- Ga<sub>6</sub>N<sub>3</sub>PAs<sub>2</sub> [P3m1, no. 156]: DFT (LDA) (remark: doubtful: it includes the strain energy of another functional's geometry) E<sub>form</sub> -0.32 eV atom⁻¹
- Ru<sub>2</sub>Cu<sub>3</sub>Ti<sub>5</sub> [P3m1, no. 156]: DFT (r2SCAN) E<sub>form</sub> 0.08 eV atom⁻¹
- TiIrNi2Ge2 [P4mm]: DFT (r2SCAN) E<sub>form</sub> -0.37 eV atom⁻¹
- In4CaBi2 [C2/m]: DFT (r2SCAN) (remark: doubtful: it includes the strain energy of another functional's geometry) E<sub>form</sub> -0.18 eV atom⁻¹
- Cu2ZnGeS4 [P-42m]: DFT (PBEsol) E<sub>form</sub> -0.48 eV atom⁻¹
- CuAuRb<sub>2</sub>Se<sub>2</sub> [C2/m, no. 12]: PET-OMAD-S+D3(BJ) (machine-learned potential) E<sub>form</sub> -0.59 eV atom⁻¹
- ordered In<sub>0.2</sub>Ga<sub>0.8</sub>P<sub>0.6</sub>Sb<sub>0.4</sub> [Imm2, no. 44]: MACE-MPA-0 (machine-learned potential) E<sub>form</sub> -0.24 eV atom⁻¹
- BiYLa<sub>2</sub>Sb [Pmc2<sub>1</sub>, no. 26]: vdW-DF3-opt1 (remark: doubtful: it includes the strain energy of another functional's geometry) E<sub>form</sub> -0.98 eV atom⁻¹
- SnMgAg<sub>2</sub>STe<sub>3</sub> [Cc, no. 9]: DFT (LDA) (remark: doubtful: it includes the strain energy of another functional's geometry) E<sub>form</sub> -0.30 eV atom⁻¹
- 4H-ZnSe, initialized in form 2 of P63mc: MS2 (remark: doubtful: it includes the strain energy of another functional's geometry) E<sub>form</sub> -0.66 eV atom⁻¹; vs experiment: ZnSe (F-43m): formation enthalpy -164.54 kJ/mol (298 K)
- NiFeSi [P6<sub>3</sub>/mmc, no. 194]: mBEEF (remark: doubtful: it includes the strain energy of another functional's geometry) E<sub>form</sub> -0.35 eV atom⁻¹
- Dy<sub>2</sub>La<sub>2</sub>Ge<sub>2</sub>O [I4/mmm, no. 139]: DFT (r2SCAN) E<sub>form</sub> -1.59 eV atom⁻¹
- In<sub>2</sub>MgSe<sub>4</sub> [P-42m, no. 111]: SCAN (remark: doubtful: it includes the strain energy of another functional's geometry) E<sub>form</sub> -0.88 eV atom⁻¹
- Pb<sub>3</sub>PdBa [I4mm, no. 107]: vdW-DF-C09 E<sub>form</sub> -0.49 eV atom⁻¹
- SnAlRu<sub>3</sub>Y [P-6m2, no. 187]: PET-OMat-S (machine-learned potential) E<sub>form</sub> -0.25 eV atom⁻¹
- orthorhombic perovskite TiMgO<sub>3</sub> [Pnma, no. 62]: DFT (PBEsol) E<sub>form</sub> -3.01 eV atom⁻¹; vs experiment: TiMgO3 (geikielite, rhombohedral, R-3): formation enthalpy -1573 kJ/mol, or -3.2601 eV/atom (298 K)
- CdCsSb [P6<sub>3</sub>mc, no. 186]: DFT (PBEsol) E<sub>form</sub> -0.30 eV atom⁻¹
- ordered K<sub>0.6</sub>Na<sub>0.4</sub>Br [I4/mmm, no. 139]: MACE-MPA-0 (machine-learned potential) E<sub>form</sub> -1.78 eV atom⁻¹
- In<sub>2</sub>Co<sub>2</sub>Ir<sub>2</sub>FeMn [I222, no. 23]: DFT (r2SCAN) E<sub>form</sub> -0.12 eV atom⁻¹
- Al<sub>4</sub>NiCoPt<sub>2</sub> [P4mm, no. 99]: DFT (PBEsol) E<sub>form</sub> -0.78 eV atom⁻¹
- Pt<sub>3</sub>Si [Pm-3m, no. 221]: rev-vdW-DF2 E<sub>form</sub> -0.31 eV atom⁻¹; vs experiment: Pt3Si (phase not stated): formation enthalpy -211 kJ/mol (298 K)
- Ni<sub>4</sub>VS<sub>4</sub> [I-42m, no. 121]: DFT (PBEsol) E<sub>form</sub> -0.58 eV atom⁻¹
- Ni<sub>8</sub>N [P4<sub>2</sub>/mnm, no. 136]: DFT (r2SCAN) (remark: doubtful) E<sub>form</sub> 0.12 eV atom⁻¹
- Ga<sub>7</sub>Ti [Fm-3m, no. 225]: optB88-vdW E<sub>form</sub> -0.06 eV atom⁻¹